First-principles data

According to PBEsol on r2SCAN+rVV10 geometries, a shorted capacitor of tetragonal (P4mm) BaTiO3 (001) on SrO-ended SrRuO3(001) and under Pd(001) (17 cation planes thick, ending in TiO2, cubic perovskite SrRuO3 and fcc Pd strained to fit the film, abrupt single-domain model, polarized away from the top interface) (remark: the same calculation in HSE06 missed its lab check; sensitive to spin; a band edge is near the Fermi level in r2SCAN+rVV10, so carriers may spill into the film) has an electron barrier height for polarization directed away from the interface of 0.38 eV, an n-type Schottky barrier with polarisation pointing towards the interface of -0.01 eV, a p-type SBH (polarization away from the interface) of 1.44 eV and a hole Schottky barrier height with polarization pointing toward the interface of 1.82 eV.
At the HISS level, the point defect Cr_B in c-BN (total magnetic moment 3 μB for q = 0 and 4 μB for q = -1) (remark: such values missed their lab check) shows a PL FWHM (0 K, electron capture, initial charge 0) of 0.54 eV and a luminescence band width at 0 K for capture of a hole by the defect with charge -1 of 0.55 eV.
According to harmonic transition-state theory on RPBE//rev-vdW-DF2, CH3NH_ads → CH3N_ads + H_ads on aluminum-terminated Ni2Al3(10-11) has a lg(k_fwd/s⁻¹) at 200 °C of -2.3, a lg(k_fwd/s⁻¹) at 300 °C of 0.5, a lg(k_fwd/s⁻¹) at 400 °C of 2.5 and a log10 of the reverse reaction rate per site in s⁻¹ at unit coverages and 300 °C of 0.1.
According to PBE0-D3(BJ)/SMD//B3LYP-D4, the aqueous oxidation of the Si-Ge bond of Si(GeH3)(OH)2-GeH3 (a cluster model of SiGe) by HO2⁻ (6 further explicit waters, etchant at 1 mol/L, multistep oxidation) (remark: this method missed its lab check) has a complexation free energy at 25 °C (reactant complex minus separated reactants) of -20.0 kJ mol⁻¹, a free energy of the Si–O bond-forming transition state TS1 relative to the isolated reactants at 25 °C of 27.4 kJ mol⁻¹, a free energy ΔG of the reaction intermediate referenced to infinitely separated reactants (adduct, 25 °C) of 1.4 kJ mol⁻¹, a Gibbs free energy of TS2 (Ge–O bond formation, Si–Ge and O–O bond cleavage, H transfer) relative to the separated reactants at 25 °C of 11.3 kJ mol⁻¹ and a ΔG(separated reactants → product complex) at 25 °C of -453.9 kJ mol⁻¹.
At the rev-vdW-DF2 level, a single sheet of AlSe in the GaSe structure type on a polar single sheet of Ga2Se3 in the α-In2Se3 structure type (1×1 over 1×1 cells, lattice matched by straining the polar layer, polar layer's dipole directed away from GaSe-type AlSe at its sixfold side) (remark: not checked against measurements) shows a VBM energy with the top-side vacuum level set to zero of -5.882 eV and an E_CBM w.r.t. the vacuum above the top surface of -4.933 eV.
At the r2SCAN with half a core hole level, an O atom (neighbours Ga at 1.94 Å (which has 5 O), Ga at 2.09 Å (5 O), In at 2.17 Å (6 O), In at 2.22 Å (5 O)) in amorphous In-Ga oxide (In:Ga = 2:1) (defect-free, quenched sample 1, 1 eV broadening, energy scale calibrated to ZnO's measured peak) (remark: not checked against measurements; a learned potential made the glass) shows an O K-edge σ_abs at peak 1 of 3 of 1.35 Mb, a maximum cross-section σ_max of O K-edge absorption peak 2 of 3 of 0.82 Mb and a maximum cross-section of the 3rd of 3 peaks in the O K-edge absorption spectrum of 0.98 Mb.
According to hybrid DFT (HSE06), O vacancy with added H near the amorphous SiO2/amorphous InGaZnO4 interface (model 2) (z = 6.6 Å into amorphous InGaZnO4, with z = 0 at interface 1) (remark: one site in one model; one charge is only metastable; the passivant doesn't stay bonded at the defect; the defect moves or rebonds away from this site; an unsure charge correction; its depth differs with its charge; this method missed its lab check) has an E(+3/+2) − EV, with EV of amorphous InGaZnO4 of 5.15 eV.
At the r2SCAN + Landauer transport level, RuAl (CsCl structure) Σ3 (111)[1-10] STGB containing Sn substituted for Al (areal solute density 6.49 atoms/nm²) (remark: this method missed its lab check on pure metals' clean boundaries; may not be converged) shows an additional specific resistance due to the solute of -0.51 fΩ m², a RA of 0.990 fΩ m², an average probability of electron reflection of 57.8 % and a ballistic Landauer conductance per unit area of 0.5845 ×10¹⁵ S/m².